According to LDA, LuAuOS [Cmme] has a mean atomic volume of 16.1 Å3/atom.
According to r²SCAN+SOC, ZrSn2CuN [P4/mmm] (remark: doubtful) has a density of states within about 0.2 eV of the Fermi energy of 0.416 states/eV per atom.